DFT (PBEsol) predicts that Si diffusion along the Σ3 (112)[1-10] symmetric tilt grain boundary in fcc Rh (remark: the same calculation in r2SCAN missed its lab check) has a relative energy of substitutional Si, referenced to the most stable Si state there of 0.00 eV, an energy of the Si–vacancy complex on Rh sites above the most stable Si configuration there of 1.43 eV and an energy of the Si interstitial/interstitialcy relative to the lowest-energy Si configuration there of 0.54 eV.